DFT results

According to DFT (r2SCAN), Sn2Pd2Ca [P4/nmm, No. 129] has a product of resistivity and electron mean free path along the least favourable axis of 33.1 ×10⁻¹⁶ Ω m².